First-principles data

crystal, case, theory, remark, result
"Cl-substituted a-Al₂O₃ (initially bare, 5.4 O nm⁻² replaced, 2 Cl for each)", 1.11 nm² cell, r²SCAN+rVV10, "a rebuilt layer, which a real surface needn't reach; from a provisional projection; one patch of a glass that a learned potential made", mean Cl-Al ICOHP for added Cl bonded to 1 Al -6.76 eV; mean chlorine–aluminum bond order (ICOBI) for added chlorine bound to 1 Al 0.80
"initially bare AlN(10-10), after replacing 4.3 N per nm² by 3 Cl each", 0.93 nm² cell, r²SCAN+rVV10, "a rebuilt layer, which a real surface needn't reach; from a provisional projection", mean Cl-Al ICOHP for added Cl bonded to 2 Al -5.05 eV; mean chlorine–aluminum bond order (ICOBI) for added chlorine bound to 2 Al 0.55
"aluminum (100) surface, bare before adsorption, with 18.9 × 10¹⁴ Cl atoms/cm² adsorbed", 1.27 nm² cell, r²SCAN+rVV10, "a rebuilt layer, which a real surface needn't reach; from a provisional projection", mean Cl-Al ICOHP for added Cl bonded to 1 Al -6.89 eV; mean chlorine–aluminum bond order (ICOBI) for added chlorine bound to 1 Al 0.86